Calculations on the conversion of one adsorbed N2H4 to 2 adsorbed NH2 species on the ruthenium (0001) surface precovered by C2H5 at an areal density of 5.9 per nm² (in-plane cell area 1.02 nm²) with harmonic transition-state theory on RPBE//rev-vdW-DF2 yield a base-10 logarithm of the per-site reverse rate constant in s⁻¹ at 300 °C and unit coverages of -0.9.
Calculations on the reaction Rh(EtCp)(cod)* + O* → Rh(cod)* + cyclo[C(CH2CH3)CH(O)CHCHCH]* on Rh(100) (cod: 1,5-cyclooctadiene) with harmonic transition-state theory on RPBE//rev-vdW-DF2 (remark: only an estimate, as no saddle converged) yield a base-10 logarithm of the per-site reverse rate constant in s⁻¹ at 300 °C and unit coverages of -1.6.